Hf₀.₅Zr₀.₅O₂ (polar orthorhombic Pca2₁) doped with Tb on 18.8% of the cation sublattice and charge-balanced by vacancies on 4.69% of O sites (stress-free, one quasi-random Hf13Zr13Tb6O61 cell, uniform polarization reversal through the tetragonal structure) was studied in HSE06 on r²SCAN+rVV10 geometries (remark: not checked against measurements; the polar phase is strongly distorted; a more distorted form of the stress-free polar phase is lower; the tetragonal structure is distorted; the reversed state isn't stable), where its barrier toward the tetragonal phase equals 5.4 meV per formula unit.
Al on Si's site next to F on O's site in ZrSiO4 (I41/amd) (charge -1, spin 1/2, about Cs symmetry, nucleus: O with 1 Si at 1.61 Å and 2 Zr at 2.19 to 2.21 Å, 2.21 Å from the atom with the most spin, mean of 2 alike) was studied in r²SCAN on HSE06 geometries (remark: the sign means little, as η is near 1), where its quadrupolar coupling constant χ of oxygen-17 equals -2.50 MHz.
Within PBEsol ΔSCF on r²SCAN+rVV10 geometries, an Al atom (bonded to 3 Cl, and to O of the surface) of intact adsorbed AlCl3 on Si₀.₅Ge₀.₅(100) slab with one Si-bound OH and one Ge-bound H per dimer, alternating between the two sides of the row (coverage 0.82 per nm²) (remark: its lab check passed, but had no case like this; one random arrangement of the alloy; its calibration, in a metal, may not carry over) is found to have a BE(Al 2p3/2) relative to E_vac of the surface prior to adsorption (single-line experimental calibration) of 79.66 eV.
B diffusion along the Σ5 (210)[001] symmetric tilt grain boundary in fcc Rh was studied in DFT (r2SCAN) (remark: this method missed its lab check), where its excess energy of B on a substitutional site over the most favorable B configuration there equals 1.12 eV and its relative energy of interstitial B, referenced to the most stable B state there equals 0.00 eV.
An O atom (bonded to 2 In and 1 Ga; 3.01 Å from the defect) at an O vacancy holding one H (charge +1; as H on metal; the missing O was bonded to 2 In and 2 Ga; nearest metals Ga at 1.8 Å, Ga at 2.6 Å, In at 2.7 Å, Ga at 3.5 Å and Ga at 3.5 Å) in a-In-Ga-O (cation ratio In:Ga = 2:1) was studied in HSE06 on r²SCAN geometries (remark: such values missed their lab check; a learned potential made the glass; includes a lasting rearrangement of the glass), where its ¹⁷O QCC (C_Q) equals 6.13 MHz.
An N atom (in C2H6N; bonded to 2 C, and to Ge of the surface) of the adsorbed product of the step Zr(NMe2)4 → Zr(NMe2)3* + NMe2* on clean Ge(100)-p(2×2) surface with asymmetric dimers (coverage 0.78 per nm²) was studied in HSE06 ΔSCF on r²SCAN+rVV10 geometries (remark: not checked against measurements; the product may have lower forms), where its binding-energy shift of the N 1s photoelectron peak relative to the N site bonded to 2 C and Zr in the gas-phase TDMAZ precursor equals -0.29 eV.
Nb migration by the vacancy mechanism in Ti2AlN (P63/mmc) (on Al's site, paired with a vacancy of Al) was studied in optB86b-vdW on r²SCAN geometries (remark: the same calculation in r2SCAN missed its lab check), where its activation energy for diffusion with a frozen-in vacancy concentration equals 0.84 eV.
An O atom (bonded to 1 In and 2 Ga; 3.22 Å from the defect) at interstitial H (charge -1; as H on metal; nearest metals Ga at 1.7 Å, Ga at 1.8 Å, Ga at 2.6 Å, Zn at 2.7 Å and In at 3.1 Å) in amorphous oxide with a metal composition of In:Ga:Zn = 1:4:1 was studied in DFT (r2SCAN) (remark: not checked against measurements; a learned potential made the glass; usually not the lowest form at this charge; without the cell's charged background, about 0.2 eV higher per unit of positive charge; with the core hole its sign may differ), where its initial-state oxygen 1s core-electron binding energy minus its mean value in the film without defects equals -0.02 eV and its initial-state O 1s core-level shift (CLS) from the same atom's binding energy in the pristine structure equals 0.01 eV.
Within r²SCAN+rVV10, HfO₂ (polar orthorhombic Pca2₁) doped with Gd on 6.25% of the cation sublattice and charge-balanced by vacancies on 1.56% of O sites ((001) film at +1% biaxial strain, one quasi-random Hf30Gd2O63 cell, lowest unconstrained path found for polarization reversal in 32 formula units) (remark: not checked against measurements; the path passes a structure below both polar states) is found to have a ΔEsw (switching barrier) of 23.1 meV per formula unit.
An O atom (neighbours Zn at 1.90 Å (which has 3 O), Ga at 1.90 Å (4 O), Zn at 2.02 Å (4 O); 3.12 Å from the defect) at an O vacancy with one H 3.7 Å away (charge -1; as H on metal; the missing O was bonded to 2 Ga and 1 Zn; the metals nearest to the vacant site are Zn at 1.4 Å, In at 1.9 Å, Zn at 2.3 Å, Ga at 3.0 Å and Zn at 3.3 Å) in amorphous In-Ga-Zn oxide (In:Ga:Zn = 1:1:2) was studied in LAK ΔSCF on r²SCAN geometries (remark: not checked against measurements; a learned potential made the glass; metals trap two of the electrons, and in HSE06 such forms are almost never as stable as charge +1; without the cell's charged background, about 0.2 eV higher per unit of positive charge), where its O 1s BE shift vs. mean O BE of the defect-free film equals 0.02 eV.
Within HISS, cadmium at a substitutional site in c-Si (net spin 1 μB at charge -1 and 0 μB at charge -2) (remark: such values missed their lab check) is found to have a photoluminescence linewidth at 0 K for recombination of a conduction-band electron with the defect in charge state -1 of 0.15 eV and a photoluminescence linewidth at 0 K for recombination of a valence-band hole with the defect in charge state -2 of 0.14 eV.
Within TASK, P on Si's site with added H near the interface of HfO2 on Si(001) (0.4 Å into the Si from interface 1, the upper (001) face of Si against HfO2) (remark: one site in one model; a metastable level in HSE06; the passivant doesn't stay bonded at the defect; includes a wider rearrangement of the stack; the same calculation in HSE06 missed its lab check) is found to have a (+2/+1) charge transition level above the Si VBM of 0.99 eV.
Within RPBE//r²SCAN+rVV10, the ligand transfer F* + SiCl3(CH3) → Cl* + SiFCl2(CH3), which hands Cl to a top Al atom (originally bonded to 2 O and 2 F) on surface-fluorinated α-Al₂O₃(0001), 10.2 F nm⁻² (1.37 nm² cell) (remark: r2SCAN+rVV10 missed its lab check on barriers; a more strongly bound state lies off this path; the barrier may be largely the molecule's release from another site; the starting site has a lower form) is found to have an overall activation energy with desorption included, taken as the largest climb from any state to a later one of 1.00 eV.
Within G0W0@ωB97X-D3(BJ)//ωB97X-D3(BJ), gaseous Al(OiPr)2 (name: diisopropoxoaluminium) (remark: not checked against measurements) is found to have a binding energy of occupied level 7, counted from the highest, with levels of like energy grouped of 13.5 eV, a binding energy of occupied level 8, counted from the highest, with levels of like energy grouped of 13.8 eV, a binding energy of occupied level 9, counted from the highest, with levels of like energy grouped of 13.9 eV, a binding energy of occupied level 10, counted from the highest, with levels of like energy grouped of 14.8 eV, a binding energy of occupied level 11, counted from the highest, with levels of like energy grouped of 15.5 eV and a binding energy of occupied level 12, counted from the highest, with levels of like energy grouped of 16.1 eV.
interstitial oxygen close to the interface between Al₂O₃ and Al₀.₂₅Ga₀.₇₅N(0001) (5.9 Å into the Al0.25Ga0.75N from interface 1, the Ga face, (0001), of Al0.25Ga0.75N against Al2O3, bonded to 1 Al + 3 Ga at charge +2, bonded to 1 Al + 2 Ga at charge -2) was studied in hybrid DFT (HSE06) (remark: one site in one model; the defect moves or rebonds away from this site; this method missed its lab check), where its isotropic part of the 14N hyperfine tensor at the atom with the largest spin, charge state +1 equals 30.2 MHz.
the reaction Ti(C6H6)2* → Ti(cyclo[CCHCHCHCHCH])(C6H6)* + H* on Si-terminated C54-TiSi2(111) precovered with 17.6 Ti per nm² (1.82 nm² cell) was studied in RPBE//rev-vdW-DF2 (remark: the surface itself rearranges), where its ETS − E(gas-phase reactant) equals -1.49 eV and its ΔEa,app (covered − clean), with gas-phase reference states equals -2.49 eV.
Al on Hf's site next to Ta on Hf's site in HfZrO4 (Pc) (an ordered alloy, in its lowest form at each charge) was studied in hybrid DFT (HSE06) (remark: not checked against measurements), where its charge-state transition level (0/-1) referenced to the VBM equals 4.96 eV, its pressure dependence of the (0/-1) level above EV, d(ET − EV)/dP equals 16 meV/GPa and its pressure derivative of the (0/-1) level depth below the conduction-band minimum equals -5 meV/GPa.
Within TASK, a Ga dangling bond (backed by three N) with Si in place of the Ga near the interface of SiO2 on GaN(1-100) (0.6 Å into the GaN from interface 1) (remark: one site in one model; shallow levels aren't counted) is found to have a preferred charge state in the p-type limit (Fermi level at the GaN VBM) of 2 e and a q (EF at GaN CBM) of 0.00 e.
Within DFT (r2SCAN), an In atom (bonded to 4 O; to 5 O without the defect; 2.21 Å from the defect) at an O vacancy (charge +2; the missing O was bonded to 4 In; nearest metals In at 2.2 Å, In at 2.3 Å, In at 2.4 Å, In at 2.8 Å and Zn at 3.2 Å) in amorphous In-Zn oxide (In:Zn = 1:1) (remark: not checked against measurements; a learned potential made the glass; without the cell's charged background, about 0.2 eV higher per unit of positive charge; with the core hole its sign may differ) is found to have an initial-state indium 1s core-electron binding energy minus its mean value in the film without defects of 0.49 eV and an initial-state In 1s core-level shift (CLS) from the same atom's binding energy in the pristine structure of 0.27 eV.
Be on Al's site in YAG (Y3Al5O12) (Ia-3d) (on the 24d site with 4 O neighbours at a mean 1.77 Å, in the growth that favours it most, with chemical potentials relative to the elements of -4.85 eV for Be and -6.85 eV for Al) was studied in r²SCAN with HSE06 band edges + a polaron self-interaction correction (remark: not checked against measurements), where its formation energy at the VBM for charge state 0 equals 1.80 eV.
Within r²SCAN on r²SCAN+rVV10 geometries, a free-standing (101) slab of monoclinic (P21/c) ZrO₂ with 8 cation layers (with 3 H2O taken up on each face per 42 Å² cell) (remark: not checked against measurements) is found to have a ΔE vs. bulk m-phase (P21/c) and free H₂O at 0 K of -3.7 meV per cation.
the aqueous cleavage of the Si-N bond of Si(CH3)2(NH2)-NHSiH3 (a cluster model of SiCN) by HF with HCl (3 further explicit waters, etchant at 1 mol/L, its parts already together, associative path) was studied in LC-ωPBE-D3(BJ)/SMD//B3LYP-D4 (remark: this method missed its lab check; the vibrations don't confirm a saddle), where its ΔG(TS3, Si–N cleavage) vs. separated reactants at 25 °C equals -56.5 kJ mol⁻¹.
An O atom (bonded to 1 In and 2 Zn; 3.82 Å from the defect) at interstitial H (charge +1; as a hydroxyl; nearest metals In at 2.5 Å, In at 2.5 Å, In at 2.8 Å, In at 3.0 Å and In at 3.3 Å) in amorphous oxide with a metal composition of In:Ga:Zn = 4:1:1 was studied in DFT (r2SCAN) (remark: such values missed their lab check; a learned potential made the glass), where its ¹⁷O QCC (C_Q) equals 5.53 MHz and its electric field gradient asymmetry parameter equals 0.12.
A pair made of a copper-on-zinc substitution and a silicon-on-zinc substitution in wurtzite ZnO (No. 186) (charge +2, spin 1/2, about C1 symmetry, nucleus: Cu with 3 O at 1.88 to 1.89 Å, part of the defect and with the most spin) was studied in r²SCAN on HSE06 geometries (remark: transition-metal guests' couplings missed their lab check; much of the isotropic part may be the PAW potential's error; the orbital term is left out, and may be large), where its isotropic hyperfine coupling constant a_iso for ⁶³Cu equals -247 MHz.
Within r²SCAN+rVV10, S-substituted bixbyite Y₂O₃(111) (0.5 O per nm² replaced by S, starting from the bare surface) (1.94 nm² cell) is found to have a q_S from Bader charge analysis, averaged over added S with 3 Y in the first coordination shell of -1.39 e and a mean S-Y bond length for added S bonded to 3 Y of 2.695 angstrom.
the elementary step SiCl₃CH₃* + * → CH₃* + SiCl₃* on Co(0001) was studied in harmonic transition-state theory on optB88-vdW//rev-vdW-DF2 (remark: the same calculation in rev-vdW-DF2 missed its lab check on barriers; the path may rise further; only an estimate, as no saddle converged; further bonds break past the saddle), where its log10 kf(200 °C) in s⁻¹ equals -0.9, its log10 kf(300 °C) in s⁻¹ equals 1.3, its log10 kf(400 °C) in s⁻¹ equals 2.8, its 300 °C reverse rate constant per site at unit coverages, log10(k/s⁻¹) equals -3.7 and its log10 of the reaction probability per gas-surface collision at 300 °C equals -9.9.
A pair made of a boron-on-silicon substitution and a hafnium-on-silicon substitution in low quartz (SiO₂) (charge 0, spin 1/2, about C1 symmetry, nucleus: O with 1 B at 1.48 Å and 1 Hf at 2.03 Å, with the most spin) was studied in r²SCAN on HSE06 geometries, where its quadrupolar coupling constant χ of oxygen-17 equals -8.73 MHz and its net unpaired spin inside the atomic Voronoi polyhedron equals 0.549 electrons.
Hf₀.₂₅Zr₀.₇₅O₂ (polar orthorhombic Pca2₁) doped with Gd on 6.25% of the cation sublattice and charge-balanced by vacancies on 1.56% of O sites (stress-free, one quasi-random Zr23Hf7Gd2O63 cell, uniform polarization reversal through the tetragonal structure) was studied in DFT-LDA (remark: the same calculation in r2SCAN+rVV10 missed its lab check; real films switch at far lower fields), where its forward intrinsic coercive field (maximum-slope estimate from the switching path) equals 8.0 MV/cm and its intrinsic coercive field for backward switching, from the steepest slope of the energy path equals 7.0 MV/cm.
the gas-phase dissociation LaH(NEtMe)2⁺ → LaH(NEtMe) + NEtMe⁺ (rearranged) was studied in ωB97M-V//ωB97X-D3(BJ) (remark: not checked against measurements), where its ΔE_diss(0 K) equals 2.04 eV.
Within transition-state theory on r²SCAN+rVV10, the reaction Si-Si + HBr → Si-Br + H-Si of one molecule with one Si-Si bond in hydrogenated amorphous silicon carbide (SiC:H) with 42% H (modelled as Si40C44H60) (at one 2.39 Å bond picked for a low transition state, for a low product and as typical, with the attacked Si bonded to 2 C and 2 Si, and the leaving Si to 1 H, 2 C and 1 Si at angles of 98°, 116° and 116° to the bond) (remark: not checked against measurements; the glass is a bond-switching model; no tunnelling or back reaction) is found to have a log10 of the frequency factor in s⁻¹ at 900 °C, zero-point term included of 13.2.
Within G0W0@ωB97X-D3(BJ)//ωB97X-D3(BJ), gaseous SnH2(tBu) (name: (tert-butyl)dihydridotin) (remark: not checked against measurements) is found to have a binding energy of occupied level 1, counted from the highest, with levels of like energy grouped of 7.8 eV, a binding energy of occupied level 2, counted from the highest, with levels of like energy grouped of 9.4 eV, a binding energy of occupied level 3, counted from the highest, with levels of like energy grouped of 9.8 eV, a binding energy of occupied level 4, counted from the highest, with levels of like energy grouped of 11.1 eV, a binding energy of occupied level 5, counted from the highest, with levels of like energy grouped of 11.4 eV and a binding energy of occupied level 6, counted from the highest, with levels of like energy grouped of 12.0 eV.
A pair made of hydrogen in an interstitial position and an aluminum monovacancy in tetragonal CuAl₂ (No. 140) was studied in RPBE (remark: not checked against measurements), where its E_f − E_f,min for H sites, Cu-rich limit bounded by zero native defect formation energy equals 0.78 eV, its E_f − E_f,min for H sites, Al-rich limit bounded by zero native defect formation energy equals 1.15 eV and its E_f − E_f,min for H sites at mid-range chemical potentials equals 0.97 eV.